crystal, space group, system, theory, formation energy [eV]
Hf5Ta3W4C12, C2/m, "neutral C vacancy, C-rich", r2SCAN meta-GGA, 0.89